Computed values

| crystal | symmetry | method | ΔHf [eV per atom] | lab value |
|---|---|---|---|---|
| LaInSn2Cl8 | P-1, No. 2 | r²SCAN+rVV10 | -1.7 | - |
| RbHg3F7 | C2/m, No. 12 | r2SCAN | -1.8 | - |
| CsCuCl3 | P6122 | r²SCAN+rVV10 | -1.5 | - |
| ZrMnNiAl5 | I4mm, No. 107 | r2SCAN | -0.5 | - |
| SrSc(PO4)2 | C2/m, No. 12 | r2SCAN | -2.9 | - |
| K3Y(BO3)2 | P-3m1, No. 164 | r2SCAN | -2.7 | - |
| Cs2CaCrI6 | C2/m | r²SCAN+U+rVV10 | -1.5 | - |
| BiPO4 | I41/amd, No. 141 | r2SCAN | -2.1 | BiPO4 (monoclinic, P21/c): formation enthalpy -1173 kJ/mol |
| Pt2ZnIn2 | Immm, No. 71 | r2SCAN | -0.6 | - |
| Ni2Pt3Ge | Cmmm, No. 65 | r2SCAN | -0.2 | - |
| La2BiRhO6 | P21/c, No. 14 | r2SCAN | -2.4 | - |
| Zr5Sb3 | P63/mcm | r2SCAN | -0.8 | - |
| CaGaAlS4 | Cmcm | r2SCAN | -1.4 | - |
| Ce4US5 | I4/m | r2SCAN | -2.2 | - |
| Hg3MoTe2F6 | C2/m, No. 12 | r²SCAN+U+rVV10 | -1.7 | - |
| Ti2AgAl | P4/mmm, No. 123 | r2SCAN | -0.2 | - |
| La4CoSn2 | I4/mmm, No. 139 | r2SCAN | -0.6 | - |
| YTh2P3 | Immm, No. 71 | r2SCAN | -1.8 | - |
| CaAu7Zn5 | Imm2, No. 44 | r2SCAN | -0.4 | - |
| TaCoIrPt | Pmmm | r2SCAN | -0.6 | - |
| FeCo2Al8 | Immm, No. 71 | r2SCAN | -0.3 | - |
| Pr9Ga4 | I4/m, No. 87 | r2SCAN | -0.4 | - |
| Ca2PtZn4Ge3 | P-4m2, No. 115 | r2SCAN | -0.5 | - |
| Rb6I2BrCl2 | C2/m, No. 12 | r²SCAN+rVV10 | -1.8 | - |
| KPuSn2Cl8 | P-1 | r²SCAN+U | -1.7 | - |
| C24H32CoN10O10 | P-1, No. 2 | r²SCAN+rVV10 | -0.4 | - |
| Rb3KCu2F9 | P-3m1, No. 164 | r2SCAN | -2.5 | - |
| C10H12MnN6O2Se2 | P21/c, No. 14 | r²SCAN+rVV10 | -0.2 | - |
| Ti4V9 | R-3m | r2SCAN | 0.1 | - |
| Ti3MnRh2 | P4/mmm, No. 123 | r2SCAN | -0.6 | - |
| Cs3NaU2Se6 | C2/m, No. 12 | r²SCAN+rVV10 | -1.6 | - |
| Ag5Au4Sn | C2/m, No. 12 | r2SCAN | 0.0 | - |